{"formula": "tetragonal Ba2HfO4", "sg": "I4/mmm", "case": "V_O^{0} defect", "xc": "r2SCAN with the RPA's correction", "RPA-corrected vacancy formation energy of the most electronegative element [eV]": 6.92}
{"formula": "rock salt HfN", "sg": "Fm-3m", "case": "V_N^{0} defect", "xc": "r2SCAN with the RPA's correction", "RPA-corrected vacancy formation energy of the most electronegative element [eV]": 3.34}
{"formula": "WC-type NbN", "sg": "P-6m2", "case": "V_N^{0} defect", "xc": "r2SCAN with the RPA's correction", "RPA-corrected vacancy formation energy of the most electronegative element [eV]": 4.50}
{"formula": "cubic SrGeO3", "sg": "Pm-3m", "case": "V_O^{0} defect", "xc": "r2SCAN with the RPA's correction", "RPA-corrected vacancy formation energy of the most electronegative element [eV]": 3.75}
{"formula": "rhombohedral ordered Hf1.5Zr0.5C", "sg": "R-3m", "case": "V_C^{0} defect", "xc": "r2SCAN with the RPA's correction", "RPA-corrected vacancy formation energy of the most electronegative element [eV]": 2.95}
{"formula": "monoclinic In2Si2O7", "sg": "C2/m", "case": "V_O^{0} defect", "xc": "r2SCAN+rVV10 with the RPA's correction", "RPA-corrected vacancy formation energy of the most electronegative element [eV]": 5.47}
{"formula": "tetragonal ordered Hf0.5Ti0.5N", "sg": "P4/mmm", "case": "V_N^{0} defect", "xc": "r2SCAN with the RPA's correction", "RPA-corrected vacancy formation energy of the most electronegative element [eV]": 3.10}
{"formula": "Ruddlesden-Popper Ba2ZrO4", "sg": "I4/mmm", "case": "V_O^{0} defect", "xc": "r2SCAN+rVV10 with the RPA's correction", "RPA-corrected vacancy formation energy of the most electronegative element [eV]": 6.84}
{"formula": "rhombohedral MoB3", "sg": "R-3m", "case": "V_B^{0} defect", "xc": "r2SCAN with the RPA's correction", "RPA-corrected vacancy formation energy of the most electronegative element [eV]": 2.15}
{"formula": "perovskite CaHfO3", "case": "V_O^{0} defect", "xc": "r2SCAN with the RPA's correction", "RPA-corrected vacancy formation energy of the most electronegative element [eV]": 7.32}